Relaxed structures from a DFT study of interstitial H near the interface of ZrO2/SiO2 on Si(001)

They can include metastable forms and reference structures, such as a clean host or a free molecule. Learned potentials proposed many of the starting structures, and made any amorphous part.

A periodic cell (H9O260Si244Zr66, charge -1), relaxed in HSE06:
579
Lattice="10.8885 10.8885 0 -10.8885 10.8885 0 1.0815 -0.3679 38.1182" pbc="T T T"
O -2.558 8.099 0.242
O -8.024 13.598 0.183
O 2.864 13.599 0.185
O -2.558 18.986 0.241
Si -1.418 9.254 0.287
Si -6.849 14.723 0.304
Si 4.04 14.724 0.305
Si -1.418 20.141 0.287
Si 1.603 1.712 0.434
Si 2.012 7.038 0.386
Si 1.604 12.602 0.437
Si 2.011 17.925 0.385
Si -3.679 6.96 0.517
Si -6.776 9.374 0.454
Si 4.114 9.376 0.455
Si -3.681 17.848 0.518
Si -1.704 3.558 0.642
Si -3.376 12.669 0.594
Si 7.513 12.67 0.592
Si -1.704 14.447 0.644
Si 0.252 8.132 1.566
Si -8.055 10.928 1.645
Si 2.834 10.929 1.646
Si 0.252 19.02 1.566
Si 3.031 5.445 1.733
Si -2.402 10.89 1.737
Si 8.486 10.89 1.735
Si -5.21 13.654 1.681
Si 5.679 13.654 1.68
Si 3.03 16.334 1.733
Si -2.574 5.37 1.824
Si -5.247 8.177 1.773
Si 5.642 8.178 1.773
Si -2.575 16.259 1.824
Si 0.109 2.743 1.874
Si 0.109 13.632 1.877
Si -1.095 6.779 3.016
Si -9.355 9.517 3.02
Si 1.534 9.517 3.021
Si -6.611 12.252 3.001
Si 4.278 12.253 3.001
Si -1.095 17.667 3.016
Si 1.566 4.142 3.086
Si -6.544 6.783 3.146
Si 4.345 6.783 3.146
Si -3.849 9.556 3.071
Si 7.04 9.557 3.071
Si 1.566 15.031 3.087
Si -1.099 1.276 3.211
Si -3.959 4.091 3.18
Si -1.1 12.165 3.214
Si -3.96 14.98 3.181
Si -2.477 8.149 4.391
Si -7.972 8.174 4.407
Si 2.917 8.174 4.407
Si -5.254 10.9 4.407
Si 5.636 10.901 4.406
Si -7.955 13.613 4.399
Si 2.934 13.613 4.399
Si -2.477 19.038 4.392
Si -2.533 2.691 4.457
Si 0.219 5.472 4.459
Si -10.628 10.819 4.515
Si 0.261 10.819 4.516
Si -2.535 13.58 4.459
Si 0.218 16.361 4.46
Si -5.243 5.45 4.556
Si -5.243 16.339 4.557
Si -1.15 4.075 5.792
Si 4.255 4.065 5.826
Si -3.827 6.819 5.823
Si 1.573 6.827 5.8
Si -6.599 9.527 5.782
Si -1.147 9.48 5.817
Si 4.291 9.527 5.781
Si -9.279 12.244 5.807
Si -3.902 12.236 5.803
Si 1.611 12.244 5.806
Si 6.988 12.235 5.801
Si -1.151 14.964 5.794
Si 4.256 14.954 5.825
Si -3.827 17.708 5.823
Si 1.572 17.717 5.801
Si -1.147 20.37 5.817
Si -2.521 10.868 7.136
Si 8.367 10.868 7.137
Si 0.217 2.712 7.153
Si -2.491 5.431 7.183
Si 2.913 5.456 7.159
Si 0.212 8.14 7.186
Si -5.222 8.175 7.158
Si 5.666 8.175 7.159
Si -7.934 10.891 7.181
Si 2.957 10.89 7.18
Si -5.248 13.602 7.163
Si 0.219 13.6 7.152
Si 5.643 13.601 7.16
Si -2.492 16.322 7.185
Si 2.914 16.345 7.157
Si 0.211 19.031 7.187
Si -1.169 1.346 8.497
Si -3.885 4.066 8.518
Si 1.563 4.098 8.514
Si -6.589 6.794 8.512
Si 4.299 6.794 8.513
Si -9.314 9.514 8.52
Si -3.857 9.529 8.524
Si 1.577 9.512 8.517
Si 7.032 9.529 8.527
Si -1.167 12.234 8.495
Si 4.322 12.25 8.544
Si -6.573 12.252 8.547
Si -3.885 14.955 8.519
Si 1.566 14.987 8.512
Si -1.14 6.787 8.557
Si -1.141 17.68 8.559
Si 0.175 10.851 9.847
Si 2.955 2.768 9.864
Si -5.235 5.43 9.884
Si 0.213 5.424 9.912
Si 5.652 5.43 9.885
Si -7.931 8.166 9.879
Si -2.518 8.156 9.9
Si 2.957 8.165 9.881
Si 8.369 8.157 9.906
Si -5.191 10.897 9.891
Si 5.699 10.894 9.895
Si 11.06 10.852 9.851
Si -2.535 13.58 9.875
Si 8.35 13.58 9.878
Si 2.963 13.657 9.857
Si 0.214 16.314 9.907
Si 1.559 1.364 11.099
Si 1.574 12.248 11.088
Si -1.205 4.069 11.223
Si -3.896 6.797 11.245
Si 1.591 6.804 11.241
Si 6.992 6.793 11.25
Si -6.529 9.519 11.221
Si 4.362 9.514 11.224
Si -1.198 14.957 11.219
Si 1.592 17.693 11.238
Si 4.32 4.091 11.297
Si -1.176 9.518 11.28
Si 9.71 9.522 11.289
Si -3.859 12.233 11.307
Si 7.03 12.232 11.314
Si 4.323 14.978 11.296
Si -7.919 10.959 12.424
Si 2.974 10.957 12.425
Si 0.19 13.527 12.443
Si 0.167 2.635 12.461
Si -2.552 5.443 12.608
Si 2.971 5.504 12.634
Si 0.224 8.156 12.6
Si -2.549 16.325 12.607
Si 2.972 16.392 12.629
Si 0.225 19.043 12.599
Si -5.202 8.166 12.656
Si 5.684 8.158 12.664
Si -2.552 10.83 12.708
Si 8.332 10.832 12.724
Si -5.204 13.606 12.684
Si 5.68 13.603 12.689
Si 1.527 4.031 13.722
Si 1.541 14.915 13.726
Si -9.217 9.588 13.764
Si 1.678 9.583 13.763
Si -6.609 12.195 13.948
Si -1.085 12.187 13.921
Si -1.153 17.687 13.949
Si -1.156 6.802 13.955
Si 4.281 12.185 13.957
Si 9.779 12.195 13.962
Si -6.631 6.911 14.075
Si 4.26 6.901 14.089
Si -3.87 14.984 14.071
Si 7.011 14.993 14.068
Si -3.875 9.466 14.169
Si 7.007 9.46 14.177
Si 2.618 2.513 15.084
Si 0.044 5.163 15.091
Si 2.624 13.394 15.098
Si 0.05 16.047 15.082
Si 0.564 0.168 15.183
Si -2.169 2.945 15.242
Si -7.596 8.776 15.238
Si 3.283 8.761 15.25
Si -5.779 10.397 15.243
Si 0.566 11.054 15.174
Si -2.141 13.81 15.203
Si 5.102 10.385 15.259
Si 5.863 5.748 15.367
Si -5.037 5.757 15.355
Si -2.642 7.835 15.495
Si 8.254 7.832 15.491
O 1.564 1.383 15.606
O 1.561 12.268 15.61
O -1.048 4.067 15.687
O -1.038 14.942 15.668
O 7.083 6.745 15.781
O -3.822 6.755 15.786
H 0.831 5.785 16.177
H 0.836 16.668 16.168
O 3.021 3.332 16.424
O 3.033 14.198 16.445
O -2.634 12.992 16.529
O 0.316 10.241 16.574
H -5.499 10.822 16.644
O 8.181 13.079 16.585
O 0.335 21.132 16.587
O -8.36 8.679 16.714
O 2.486 8.654 16.705
H 5.387 10.818 16.655
O 5.145 5.405 16.783
O 5.118 16.304 16.766
O -1.978 8.097 16.978
O -1.953 18.986 16.965
Si 1.29 9.372 17.561
Si 1.309 20.253 17.562
O -4.448 14.309 17.738
O 6.477 14.457 17.924
Si 2.576 3.382 17.98
O -0.835 5.945 18.034
Si -3.028 13.566 17.994
Si 2.567 14.275 17.995
O -0.847 16.809 18.001
O 1.075 4.017 18.129
Si 7.867 13.637 18.078
O 1.048 14.881 18.104
Si -5.544 15.436 18.133
Si -1.1 7.53 18.236
Si 5.308 15.543 18.174
Si -1.074 18.397 18.211
O 0.373 19.116 18.216
O 0.334 8.271 18.25
O -1.658 3.524 18.523
O -1.709 14.396 18.478
O 3.846 4.155 18.646
O -8.274 12.779 18.57
O 2.623 12.806 18.63
Si -0.38 4.531 18.698
O -8.935 10.26 18.742
O 1.968 10.281 18.706
O 3.816 15.097 18.656
Si -0.415 15.387 18.666
O -3.419 12.412 19.028
O 7.483 12.476 19.099
H 5.466 7.905 19.326
O -4.963 5.57 19.356
O -4.819 16.186 19.352
Si -8.853 11.659 19.562
Si 2.026 11.651 19.574
O -1.812 18.656 19.647
O -1.88 7.773 19.66
O 0.534 1.263 19.949
O 0.51 12.111 19.939
O -4.271 10.123 20.041
O 6.608 10.223 20.147
O -0.216 15.61 20.24
O -0.179 4.762 20.273
Si -3.383 11.466 20.326
Si 7.514 11.528 20.404
O -1.804 11.141 20.545
O 9.1 11.19 20.589
Si -4.519 5.224 20.88
O -7.969 11.524 20.9
O 2.871 11.486 20.926
Si -4.511 15.925 20.91
Zr 5.894 8.587 20.972
O -3.074 4.572 21.148
Si -0.522 11.901 21.141
Si -0.498 1.058 21.153
O -3.066 15.316 21.248
Si -1.684 8.024 21.261
Si -1.731 18.87 21.259
Zr -4.919 8.837 21.377
O -5.639 14.927 21.54
O 5.269 15.099 21.528
O 6.29 6.512 21.574
O -4.523 6.697 21.57
O -0.471 8.935 21.608
O -3.856 12.138 21.707
O 3.224 16.686 21.748
O 3.358 5.814 21.777
O 7.066 12.223 21.781
O -0.634 19.868 21.758
Zr -1.18 4.502 21.897
O -6.769 8.262 21.916
O 7.729 8.462 21.927
Zr -1.158 15.349 21.902
O -0.844 2.445 21.981
O -0.844 13.296 21.961
O -1.578 6.618 22.12
O 4.225 8.321 22.106
O -3.021 8.615 22.072
O -1.577 17.461 22.101
O 1.625 7.731 22.229
O 1.528 18.632 22.219
O 2.79 3.21 22.257
Si 3.889 4.376 22.306
O 2.865 14.067 22.253
Si 3.877 15.305 22.29
O 0.195 0.319 22.42
O 0.113 11.154 22.43
Si 2.995 18.119 22.448
Si 3.079 7.223 22.506
O -5.503 10.296 22.67
O 5.002 10.67 22.765
Zr 3.227 11.911 22.833
Zr -7.793 11.956 22.828
O 0.384 4.84 23.245
Zr 0.7 9.234 23.203
O 0.403 15.706 23.235
Zr 0.663 20.144 23.216
Zr -3.308 6.688 23.408
Zr 7.539 6.651 23.365
O -8.309 9.998 23.361
O 2.532 10.001 23.46
Zr -4.319 11.782 23.611
Zr 6.464 11.836 23.628
O -6.045 12.832 23.675
O 1.604 12.712 23.831
O 4.864 13.047 23.796
O 1.59 1.847 23.855
O -4.427 5.08 23.936
O 3.822 15.574 23.933
O 3.852 4.591 23.959
O -2.044 4.925 24.021
Zr -0.437 12.438 24.048
O -2.034 15.774 24.021
O -4.425 15.911 23.957
Zr -0.478 1.582 24.065
O -5.017 7.666 24.124
O -2.479 12.903 24.098
O 8.413 12.964 24.136
O 3.324 18.162 24.117
O 3.354 7.201 24.164
O 5.897 7.605 24.196
Zr -6.475 9.251 24.239
Zr 4.486 9.258 24.184
Zr 1.857 14.709 24.245
Zr 1.838 3.862 24.271
Zr -0.469 6.052 24.846
O 0.576 7.843 24.764
O 10.625 10.654 24.849
Zr -0.476 16.931 24.815
O 0.558 18.751 24.77
O -2.167 7.483 24.883
O 6.298 10.164 24.904
O -0.262 10.634 24.861
O -2.182 18.339 24.851
O -4.665 10.196 24.993
Zr 5.036 5.951 25.118
Zr -3.366 14.53 25.147
Zr 7.504 14.555 25.133
Zr 5.024 16.874 25.089
O -7.189 11.216 25.21
O 3.757 11.281 25.246
O 0.099 3.109 25.371
O 0.101 13.989 25.36
O 1.372 5.507 25.576
O -4.325 12.606 25.62
O 1.362 16.402 25.558
O 6.568 12.587 25.673
Zr -6.363 13.113 25.819
Zr 4.531 13.15 25.902
O 2.703 3.043 26.014
O 2.694 13.959 26.016
Zr 2.154 7.35 26.122
O -7.184 8.782 26.146
O 3.702 8.807 26.101
O -5.299 14.921 26.085
O 5.598 14.969 26.058
Zr 2.123 18.222 26.124
O -4.195 6.318 26.458
O 6.697 6.29 26.479
O -2.29 9.79 26.648
O 8.598 9.778 26.628
O 3.744 16.947 26.629
O -1.122 6.022 26.719
O 3.754 6.059 26.652
O -1.122 16.915 26.699
Zr 6.806 10.689 26.823
Zr -2.593 7.61 26.894
Zr 8.295 7.598 26.857
Zr -0.364 10.447 26.913
Zr 10.512 10.439 26.911
Zr -4.083 10.679 26.867
O 1.467 0.803 27.012
O -2.905 3.771 27.042
O 1.281 9.147 27.008
Zr -7.863 10.486 27.041
Zr 3.038 10.489 27.018
O 1.47 11.698 27.009
O 1.278 20.038 27.008
O -2.901 14.654 27.056
O -0.956 1.48 27.167
O -0.957 12.374 27.177
Zr 0.927 13.64 27.247
Zr 0.934 2.748 27.268
O -6.18 11.814 27.47
O 4.729 11.774 27.514
O -4.403 8.86 27.704
O 6.461 8.88 27.686
Zr -4.399 4.926 28.004
Zr -4.389 15.819 28.033
O -0.913 7.959 28.147
O -0.91 18.853 28.126
O 1.899 6.9 28.191
O 1.88 17.773 28.188
O -0.507 3.942 28.339
O 7.277 12.013 28.313
O -3.63 12.051 28.308
O -0.502 14.837 28.335
O 2.242 3.792 28.462
Zr -1.999 13.399 28.547
Zr 8.876 13.391 28.533
O 2.238 14.668 28.463
Zr 3.356 5.501 28.641
O 4.913 14.533 28.55
O -5.983 14.582 28.627
Zr 3.341 16.374 28.622
O -2.869 6.196 28.682
O -2.857 17.086 28.684
Zr -0.939 5.893 28.883
Zr -0.93 16.79 28.865
O -5.695 6.398 28.985
O 5.204 6.421 28.996
O -8.097 9.691 29.023
O 2.811 9.691 29.013
O -0.262 10.351 29.023
O 10.62 10.357 29.018
Zr 0.839 8.534 29.121
Zr 0.827 19.427 29.122
Zr 5.605 12.747 29.35
Zr -5.29 12.787 29.348
O 0.895 1.897 29.535
Zr -5.113 8.334 29.538
Zr 5.778 8.362 29.531
O 0.88 12.786 29.551
O -3.593 14.359 29.572
O 7.287 14.35 29.56
O -5.489 10.5 29.807
O 5.409 10.519 29.855
O -7.163 12.409 30.046
O 3.72 12.41 30.049
O 0.158 6.976 30.265
O 0.15 17.868 30.262
Zr 2.348 2.984 30.357
O -1.658 12.749 30.442
O 9.24 12.761 30.432
Zr 2.342 13.865 30.36
O 2.871 5.126 30.53
O 7.382 8.25 30.544
O 2.883 16.008 30.519
O -3.509 8.238 30.552
Zr -7.282 10.37 30.676
Zr 3.594 10.371 30.68
Zr 10.883 11.392 30.745
Zr -0.006 11.385 30.75
O -1.34 4.643 30.949
O 0.943 9.379 31.042
O -1.339 15.522 30.95
O 0.923 20.271 31.042
O -6.447 8.496 31.076
O 4.435 8.498 31.074
O -5.035 13.382 31.428
O 5.848 13.389 31.426
Zr -2.967 14.139 31.571
Zr 7.915 14.143 31.558
O 1.947 0.879 31.783
O 1.947 11.767 31.789
O 1.07 3.7 31.854
O 1.073 14.594 31.858
Si -3.175 8.435 32.117
Si 7.71 8.438 32.111
O 3.529 3.413 32.228
Si -0.298 4.507 32.161
O 3.526 14.302 32.231
Si -0.299 15.397 32.163
O -3.806 4.945 32.273
Zr 0.28 7.901 32.313
O -3.806 15.829 32.278
Zr 0.272 18.792 32.313
O 2.424 7.23 32.44
O -1.709 7.89 32.375
O 2.425 18.121 32.435
O -1.714 18.777 32.375
O -3.431 9.977 32.506
O 7.458 9.978 32.507
O -1.007 10.981 32.461
O 9.879 10.989 32.454
Zr 2.527 5.201 32.636
Zr 2.527 16.091 32.63
Si -6.055 13.498 32.692
Si 4.832 13.501 32.693
O 0.352 5.841 32.784
O -3.052 12.618 32.83
O 7.835 12.622 32.818
O 0.349 16.733 32.782
O 6.53 7.605 32.941
O -7.684 9.86 32.88
O 3.205 9.86 32.888
O -4.354 7.606 32.95
Zr -6.812 7.98 33.15
Zr 4.079 7.982 33.145
Si -2.472 11.149 33.113
Si 8.415 11.154 33.107
O -6.641 12.03 33.078
O 4.247 12.033 33.085
O 4.755 5.968 33.16
Si -8.148 11.383 33.164
Si 2.742 11.384 33.171
O 4.757 16.859 33.161
O -1.074 3.609 33.3
Si -4.488 5.96 33.29
Si 6.398 5.961 33.288
O -1.074 14.497 33.302
O -5.457 14.198 34.042
O 5.431 14.203 34.042
O 0.301 8.717 34.13
O 0.298 19.608 34.13
O 1.925 0.795 34.493
O 1.924 11.685 34.498
O 2.436 5.23 34.6
O 2.436 16.12 34.595
O -3.679 5.848 34.704
O -2.614 10.965 34.737
O 8.275 10.973 34.732
O -3.683 16.742 34.704
Si -0.877 3.446 34.946
Si -0.878 14.333 34.948
O 3.426 7.636 35.008
O 3.421 18.525 35.01
O 0.641 2.887 35.314
O 0.641 13.778 35.317
O 3.498 2.524 35.543
O -1.242 4.909 35.518
O -1.618 7.461 35.455
O -2.066 13.392 35.471
O 3.498 13.416 35.546
O 8.821 13.397 35.47
O -1.248 15.797 35.518
O -1.621 18.35 35.455
Si 1.97 1.942 35.644
Si 2.454 6.474 35.627
Si -0.127 8.138 35.562
Si 1.97 12.833 35.647
Si -5.767 13.674 35.565
Si 5.121 13.678 35.565
Si 2.45 17.361 35.626
Si -0.13 19.027 35.562
Si -2.393 6.058 35.679
O -4.667 12.463 35.711
O 6.221 12.467 35.711
Si -2.396 16.948 35.679
Si -3.057 12.136 35.754
Si 7.831 12.14 35.752
O 0.951 6.998 35.934
O 0.947 17.883 35.931
O -0.083 9.212 36.814
O -5.446 14.667 36.824
O 5.442 14.67 36.825
O -0.083 20.099 36.814
O 1.89 1.232 37.102
O 2.881 5.9 37.091
O 1.889 12.124 37.105
O 2.878 16.787 37.089
O -3.024 6 37.176
O -3.027 16.889 37.177
O -2.73 11.674 37.26
O 8.159 11.675 37.257
H -0.14 3.619 37.434
H -5.046 9.581 37.364
H 5.844 9.583 37.365
H -0.141 14.508 37.436
O -6.778 7.877 38.098
O 4.111 7.879 38.099
